DFT results

MEAM (force field) run on hexagonal close-packed Li finished: energy relative to fcc = 0.44 meV atom⁻¹
MEAM (force field) run on Cu in Im-3m finished: energy relative to fcc = 81.35 meV atom⁻¹
PET-OMat-S (machine-learned potential) run on hcp Ag in P63/mmc finished: energy relative to fcc = -0.38 meV atom⁻¹
PET-OMat-S (machine-learned potential) run on Al in P6/mmm finished: energy relative to fcc = 117.8 meV atom⁻¹
LDA (VWN) run on body-centered cubic Pd (remark: doubtful: it includes the strain energy of another functional's geometry) finished: energy relative to fcc = 60.99 meV atom⁻¹
LDA run on Ni in Im-3m (remark: doubtful: it includes the strain energy of another functional's geometry) finished: energy relative to fcc = 106.8 meV atom⁻¹
GFN1-xTB (tight binding) run on hexagonal close-packed Ir finished: energy relative to fcc = 63.26 meV atom⁻¹